Calculated properties

At the DFT-r2SCAN level, ZrNi4P2 (P4_2/mnm) shows a calculated band gap E_g of 0.00 eV.
At the DFT-HSE06 level, La6SnTe7 (P-1) shows a calculated band gap E_g of 0.63 eV.